First-principles data

Mg4Ag3Ge (space group R-3m, rhombohedral) / GGA-PBEsol / bulk modulus: 68 GPa
Zr4NiSn (space group P4/mcc, tetragonal) / r2SCAN+SOC / density of states within about 0.4 eV of the Fermi level: 1.103 states/eV per atom
MgCdSTe (space group P3m1, trigonal), O_i^{0} defect, 36-atom cell / HISS / calculated widest gap near the Fermi level: 1.936 eV / calculated gap between filled and empty levels: 1.936 eV
SeO2 (space group Pmc21, orthorhombic), Au_Se defect (site 2 of 2), 1 in 8 / r2SCAN+D3(BJ) / calculated gap between filled and empty levels: 1.025 eV
Sn3GeSi2 (space group Cm, monoclinic), (010) surface, 4.2 Å film, hydrogen-capped / GGA-PBEsol / electron affinity: 3.17 eV
Ti3Ir2NiGa3 (space group P-62m) / MACE-MPA-0 (machine-learned potential) / elastic constant C44: 76.39 GPa / Poisson's ratio (Hill average): 0.307 / longitudinal speed of sound in a polycrystal: 4.830 km/s / transverse speed of sound in a polycrystal: 2.549 km/s / elastic Debye temperature: 345.9 K
V2PtSi2 (space group P4/mbm, tetragonal), Cr_V defect, 1 in 12 / rMS-RPBEl (remark: doubtful: it includes the strain energy of another functional's geometry) / substitution energy: 0.54 eV
RbKMgH4 (space group I4mm, tetragonal), (100) surface, 6.1 Å film / HSE06 hybrid DFT / distance between the film's outermost nuclei: 4.157 Å / shortest distance between two atoms: 1.922 Å
Co7Cu3 (space group P3m1, trigonal) / DFT-LDA / density of states within about 0.4 eV of the Fermi level: 0.903 states/eV per atom / spin polarisation near the Fermi level: -37.77 % / largest spin moment on one atom: 1.563 μB
WRu3Ge4 (space group R3), neutral Ge-on-Ru antisite, 32-atom cell / GGA-PBEsol / density of states within about 0.4 eV of the Fermi level: 0.575 states/eV per atom
PdNi2Sn4 (space group P-1, triclinic) / r2SCAN meta-GGA / lattice constant a: 4.126 Å / lattice constant b: 5.257 Å / lattice constant c: 6.578 Å / density: 8.850 g/cm³ / mean distance to the nearest neighbour: 2.665 Å / mean distance from Ni to its 10 nearest neighbours: 2.694 Å
Na2HgBr4 (space group Cmmm, orthorhombic) / GW (G₀W₀@r2SCAN) / calculated widest gap near the Fermi level: 3.659 eV / calculated gap between filled and empty levels: 3.659 eV
Ga4Al4N5As3 (space group Cm, monoclinic), v_Al^{0} defect (next to 4 N), 32-atom cell, from the pure elements / TM (remark: doubtful: it includes the strain energy of another functional's geometry) / formation energy: 0.54 eV
PdAl6Ge2 (space group P31m) / HSE03 / density of states within about 0.4 eV of the Fermi level: 0.288 states/eV per atom
Al2AsSb (space group I-42d, tetragonal) / SOGGA11-X / bulk modulus: 67 GPa
VMnRuCo (space group F-43m), (110) surface, 6.2 Å film / r2SCAN meta-GGA (remark: doubtful) / mean distance to the nearest neighbour: 2.480 Å / distance between the film's outermost nuclei: 4.599 Å / shortest distance between two atoms: 2.423 Å
Ti2RuRh (space group Fm-3m, cubic), H_i^{0} defect, 32-atom cell, from the pure elements / HSE06 hybrid DFT (remark: doubtful: it includes the strain energy of another functional's geometry) / formation energy: 0.07 eV
WPtAu (space group P4/nmm, tetragonal), (100) surface, 4.2 Å film / HSEsol / work function: 4.91 eV
Na2MnGeO4 (space group Pc, monoclinic), Fe_Mn defect, 1 in 4 / r2SCAN+rVV10 / net spin moment of the cell: 19.07 μB / largest spin moment on one atom: 4.174 μB
SbGaTe3 (space group P21/m, monoclinic), atomically thin sheet, 2 layers / HSEsol (remark: doubtful: the cell may not be fully relaxed) / calculated band gap: 0.59 eV
MgGa2Se2Te2 (space group C2) / r2SCAN meta-GGA (remark: doubtful) / electron effective mass: 0.21 m_e
Ru2CoNi2Al5 (space group P4/mmm, tetragonal), v_Ni^{0} defect, 40-atom cell / r2SCAN meta-GGA (remark: doubtful: the result may have an error that comes from the set-up or the analysis) / mean outward shift of the defect site's first shell of neighbours: -0.009 Å
BaAg2SnTe3Se (space group P1) / PBEsol+D3 (remark: doubtful: it includes the strain energy of another functional's geometry) / formation energy: -0.54 eV/atom
cubic perovskite BaMoO3 (space group Pm-3m), Se substituting for Mo, 1 in 8 / r2SCAN meta-GGA (remark: doubtful: the cell's symmetry or starting geometry may have kept it from a lower structure) / substitution energy: 6.30 eV